Formula; Space group; Case; Functional; Remark; Workfunction [eV]
Sc-Au-Cu compound Sc3Au2Cu; P4/mmm, no. 123; (110) surface, 4.7 Å thick film; r2SCAN+rVV10+SOC; -; 3.75
lanthanum tin selenide (La2SnSe5); -; (100) slab, ~12 Å thick, indexed on the ordered crystal's axes, outermost Se replaced by S; TM; doubtful; 5.19